DFT results

argutite (germania), Ca interstitial migration, path: the lowest for long-range travel along one line, charge +2 by r²SCAN (remark: not checked against measurements) => E_m 0.39 eV
TiN(111)–orthorhombic Hf₀.₅Zr₀.₅O₂–TiN(111) sandwich structure with its oxygen content raised by 5.6 atoms/nm², N atom (bonded to 5 Ti at 1.98 to 2.12 Å; 2.2 Å from the defect's centre; 1.0 Å into the electrode from the electrode's outer plane that the polarization points towards) at a Ti vacancy (2.3 Å into the electrode from the electrode's outer plane that the polarization points towards) in a stack by r²SCAN (remark: one small model of the interface; the oxide has a head-to-head domain wall) => N Bader charge (ground state) -1.74 e
H_i in the interfacial region of HfO₂ on Ge(001), 7.0 Å into Ge, measured from interface 1, the upper (001) Ge face in contact with HfO₂, 2 Ge bonds (q = +1), 1 Ge bonds (q = -1) by HSE06 (remark: one site in one model; shallow levels aren't counted) => stable charge state q for E_F = E_V (Ge) 1 e, stable charge state at the Ge CBM -1 e
Rh (rhodium metal) (No. 225), cleavage fracture on a (111) plane decorated with Mn_Rh substitutional defects, 4.0 Mn atoms/nm² (1 per 4 primitive surface cells), charge-neutral supercell, cleaved between atomic layers 2.19 Å apart by r²SCAN (remark: this method missed its lab check; r2SCAN probably overstates the clean faces' magnetism) => change in relaxed work of separation per Mn atom (bulk-to-surface segregation energy, negative if embrittling) -0.19 eV, relative change in relaxed cleavage energy compared with the pristine crystal -2.6 %
amorphous ternary oxide containing indium and gallium in a mole ratio of 1 to 2, Ga atom (neighbours O at 1.88, 1.89, 1.93 and 2.16 Å; H at 1.61 Å; nearest metal In at 2.99 Å; 1.61 Å from the defect) at an O vacancy holding two H (charge 0; as two H on metals; the missing O was bonded to 3 Ga; nearest metals Ga at 1.9 Å, Ga at 2.3 Å, Ga at 2.7 Å, Ga at 3.0 Å and Ga at 3.3 Å) by r²SCAN ΔSCF (remark: not checked against measurements; a learned potential made the glass; includes a lasting rearrangement of the glass) => Ga 2p XPS binding energy shift vs. the mean over Ga atoms in the defect-free film -0.35 eV
bimolecular gas-phase insertion step SiF₂ + Sn(CH₃)₄ → Sn(SiF₂CH₃)(CH₃)₃ by ωB97X-D3(BJ) => R_Sn–C (reacting bond in reactant 1) 2.14 Å, Mayer's bond order for the reacting tin-carbon bond in the first-listed reactant 1.02, Hirshfeld charge of Sn in the first reactant 0.52 e
Ta₂N (ditantalum nitride) (No. 162), vacancy-mediated Hf diffusion, substitutional on the Ta site, paired with V_Ta by PBEsol on r²SCAN geometries (remark: not checked against measurements; activation energies built on it missed their lab check) => E_m in the (001) plane 3.70 eV, upper bound on the 3D migration barrier 4.37 eV, highest transition-state energy among the impurity hops, referenced to the ground-state impurity–vacancy complex 3.58 eV
zinc blende ZnTe, H in an interstitial position, spin-polarized, total moment 0 μB at charge state +1 and 1 μB at charge state 0 by HISS (remark: one charge is never the lowest (negative U); such barriers missed their lab check, and real ones can be far lower) => Marcus-theory energy barrier to electron capture, initial charge +1 0.00 eV, ΔE_b for hole capture, q = 0 (classical, from potential energy curves along the configuration coordinate) 0.86 eV, Marcus hole-capture barrier, q = 0 0.30 eV
theta-Al2O3 (C2/m), interstitial H next to interstitial H, charge -1, spin 1/2, about C1 symmetry, nucleus: O with 3 Al at 1.77 to 1.88 Å, 2.26 Å from the atom with the most spin by PBEsol on HSE06 geometries (remark: this charge is never the stable one) => isotropic ¹⁷O hyperfine constant A_iso -36.0 MHz, axial component of the ¹⁷O hyperfine tensor, (A∥ − A_iso)/2 -6.81 MHz, ¹⁷O C_Q 2.71 MHz, Voronoi atomic spin population ρ 0.042 electrons
α-AlF3(01-12) with one added AlF3 unit, reaction Al(CH3CN)2* + 3 F* → AlF3(CH3CN)2(g) at the added Al atom (originally bonded to 5 F), 1.92 nm² cell by RPBE//r²SCAN+rVV10 (remark: not checked against measurements; a state may be metastable) => desorption energy of the volatile etch product 1.92 eV
elementary reaction ZrCl₄(ads) + SiCl₃(ads) → ZrCl₃(ads) + SiCl₄(ads) on the Si-terminated (021) surface of ZrSi₂ in the c < a < b setting by RPBE//rev-vdW-DF2 (remark: this method puts whole depositions too far uphill) => reaction energy at infinite separation of the adsorbed species 0.33 eV
amorphous HfO₂ surface with 6.7 OH groups per nm², band of the O-H stretch of weakly hydrogen-bonded OH bonded to two Hf (one mode per cell) at the reacting site after the step O-H* + O-HfCl3* → (O)2HfCl2* + HCl (earlier: HfCl4 binds at O-H and loses Cl as HCl), 1.2 nm² surface cell by r²SCAN+rVV10 (remark: one small patch, and a learned potential made the glass; the product may have lower forms) => mean internuclear distance r of the bonds taking part in the stretch 0.971 Å, longitudinal Cartesian force constant between the bonded atoms 45.1 eV/Å², hydrogen-bonding distance r(H···Cl) 2.56 Å
clean β-Si₃N₄(101̄0) surface, C atom (bonded to 3 H and Si; C-Si 1.87 Å) of intact adsorbed SiMe3(NMe2), surface concentration Γ = 0.76 nm⁻² by r²SCAN ΔSCF on r²SCAN+rVV10 geometries (remark: its lab check passed, but had no case like this; a bond of the surface opens) => E_B(C 1s) (adsorbate-free surface E_vac = 0, calibrated to one experimental line) 290.85 eV
beta-Ga2O3 (C2/m), Li on Ga's site next to Sn on Ga's site, charge +1, spin 1, on the Ga site with 4 O at a mean 1.84 Å and the Ga site with 6 O at a mean 2.00 Å, about Cs symmetry, nucleus: Li with 4 O at 1.83 to 1.93 Å, part of the defect, 1.93 Å from the atom with the most spin by HSE06 => contact hyperfine coupling to the lithium-7 nucleus -3.47 MHz, axial component b of the ⁷Li hyperfine tensor (A∥ = A_iso + 2b) -1.26 MHz, C_Q(⁷Li) 0.25 MHz, η 0.37, Voronoi atomic spin population ρ -0.007 electrons, site-projected net spin of s character (PAW sphere) -0.001 electrons
La₂O₃(0001) (hexagonal, hydroxylated, 10.0 OH/nm²), surface O atom (bonded to H and 2 La, and to Ta of the adsorbate; donating an H bond to O; level with the adsorbate-free surface's top heavy atom) beside the adsorbed product of the step O-H* + Ta(NtBu)(NEt2)3 → O-Ta(NtBu)(NEt2)2* + HNEt2, surface concentration Γ = 0.83 nm⁻² by r²SCAN+rVV10 (remark: one of several forms of this termination; the surface is metastable, as it has a lower form; the product may have lower forms) => bond length d(O-H) 0.96 Å, shortest O–La bond length 2.54 Å, longest O–La bond length 2.58 Å, oxygen–tantalum bond distance to the adsorbate 2.23 Å, d(H···O) of the donated H-bond 2.29 Å
aqueous cleavage of the Si-O bond of Si(OH)2-O in the ring Si(OH)2O(SiH2O)4 (a cluster model of SiO2) by HF with H3PO4, 3 additional explicit water molecules, 1 M preassociated etchant, associative pathway by ωB97M-V/SMD//B3LYP-D4 (remark: this method missed its lab check) => Gibbs free energy barrier at 25 °C (largest rise from the reactants or any preceding minimum) 44.4 kJ/mol, per-bond log10 TST rate (rate in s⁻¹) for 1 M preassociated etchant at T = 25 °C 5.0
wurtzite AlN (P63mc), Al on N's site, net spin 1 μB at charge +3 and 0 μB at charge +2, in a metastable form at charge +2 by HSE06 (remark: one charge is never the lowest (negative U)) => (+2/+3) thermodynamic transition level above the valence band edge 2.49 eV, (+2/+3) thermodynamic transition level below the conduction band edge 3.10 eV
3-atom Sb nanocluster on the (101) face of α-cristobalite SiO₂ carrying 2.4 Me3SiO groups/nm² and 2.4 OH groups/nm², most stable configuration found, no reaction with the surface by PBEsol (remark: the same calculation in r2SCAN+rVV10 missed its lab check; the flat form isn't level) => E_b = (E_slab + n E_atom − E_cluster/slab)/n 2.08 eV
(V_O + H) near the interface of cation-terminated In₀.₅Ga₀.₅As(001) with overlying Al₂O₃, 0.1 Å inside In₀.₅Ga₀.₅As from interface 1, the cation-terminated top In₀.₅Ga₀.₅As (001) surface capped by Al₂O₃ by HSE06 (remark: one site in one model; the passivant doesn't stay bonded at the defect; not checked against measurements) => defect passivation energy with a reservoir of H₂ molecules and a mid-gap Fermi level in In₀.₅Ga₀.₅As (negative for an exothermic reaction) -0.17 eV
Ta2AlC (P63/mmc), V migration by the vacancy mechanism, on Al's site, paired with a vacancy of Al by optB86b-vdW on r²SCAN geometries (remark: the same calculation in r2SCAN missed its lab check) => activation energy of diffusion at a fixed vacancy concentration 1.16 eV
the reaction Co(CH2CHCH2)(CO)3(g) + 1/2 H2(g) → Co(s) + CH3CHCH2(g) + 3 CO(g) by ωB97M(2) with measured sublimation enthalpies (remark: the same calculation in ωB97M-V missed its lab check) => reaction enthalpy at 298 K 3.32 eV
interstitial H atom in the vicinity of the a-La₂O₃/a-HfO₂ interface, d = 5.3 Å from interface 2 (a-La₂O₃ side), La_1O_1 neighbour shell at q = +1, La_3 at q = -1, E_F = E_V of a-La₂O₃, H₂ molecule reservoir by HSE06 (remark: one site in one model; not checked against measurements) => formation energy of the +1 charge state -3.10 eV
amorphous ternary oxide containing gallium and zinc in a mole ratio of 1 to 1, mean spectrum of 8 random O atoms, melt-quench model no. 2, without defects, 1 eV smearing, energy calibration from the experimental ZnO peak position by LAK with a full core hole on r²SCAN geometries (remark: such values missed their lab check; a learned potential made the glass) => O K-edge absorption threshold (taken at a cross-section of 0.25 Mb) 532.23 eV, centre of gravity of the oxygen K-edge X-ray absorption spectrum over 528–548 eV 538.72 eV, energy of the 1st of 2 peaks in the oxygen K-edge X-ray absorption spectrum 534.2 eV, O K-edge absorption peak energy (2nd of 2 peaks) 537.1 eV
reaction Ru(C2H5)Cp(CO)* → Ru(C2H5)(CO)* + (Cp)* on Ru(10-11) by RPBE//rev-vdW-DF2 (remark: a bond is so stretched that an adsorbate may be little more than its pieces; only an estimate, as no saddle converged) => forward activation barrier from the adsorbed reactant 0.16 eV